- hydroxyl-covered (0001) face of alpha-Al$_2$O$_3$ bearing 15.3 bridged OH groups per square nanometre, Hf atom (in a molecule with no bond to the surface; bonded to 4 N) of intact adsorbed Hf(NEtMe)4, at a coverage of 0.73/nm²: r2SCAN+rVV10 shortest bond length Hf-N 2.02 Å, longest bond length Hf-N 2.09 Å, height above the adsorbate-free surface's top heavy atom 3.8 Å